DFT results

Crystal	Symmetry	Functional	Frequency of the lowest Γ-point optical mode (negative values denote imaginary frequencies) [cm⁻¹]
NbSiBi	P4/nmm	PET-MAD-S 1.6 (machine-learned potential)	88.47